* Pb$_{4}$SnSe$_{4}$Te (space group Cm), neutral interstitial Te, supercell size: 30 atoms: PBEsol theoretical E$_{gap}$ (HOMO-LUMO) 0.032 eV
* beta-Ge3N4 (space group P63/m), (0001) surface, 7.7 Å film: HSE06@PBE theoretical energy band gap 2.0 eV